DFT results

The (131) surface of TmNiGe2 (space group Cmcm) (ending in Ni over Ge) was studied in r²SCAN, where its work function Φ equals 4.18 eV.

The (011) surface of Bi2GeS4 (space group Pnma) (ending in S over BiS) was studied in r²SCAN+rVV10, where its mean of the two principal surface stresses (tension positive) equals 0.2 N/m.

rhombohedral Bi₂Sn₃Se₆ (space group R3̄m) was studied in r²SCAN+rVV10, where its energy per unit area required to peel a layer from the bulk equals 18.9 meV/Å^2, its E_exf per atom equals 26 meV/atom and its IE (monolayer) equals 5.28 eV.

the orthorhombic SrFe₃(PO₄)₃(0 1 1) surface (space group Imma) (top layer Sr, then 2 O, half a layer of Fe, O and 2 P, from the bulk band edges) was studied in r²SCAN+U, where its electron affinity χ equals 3.28 eV.

monoclinic CuMnCl₄ (space group P2/m) was studied in r²SCAN+U+rVV10, where its E_f equals -1.14 eV atom⁻¹.

the orthorhombic RuGa₂(0 0 1) surface (space group Fddd) (top layer RuGa₂, then RuGa₂, from the bulk band edges) was studied in r²SCAN, where its ionization potential equals 4.10 eV.

The (100) surface of K2V3O8 (space group P4bm) (ending in K over O and VO, from the bulk band edges) was studied in HSE, where its electron affinity χ equals 3.20 eV.

Sn on Ge's site in Ge5Si11 (space group P1) (site 1a at 0.49 0.43 0.69, in the growth that favours it most) was studied in r²SCAN with HSE06 band edges, where its formation energy in the 0 charge state with the Fermi level at the valence band maximum equals 0.44 eV.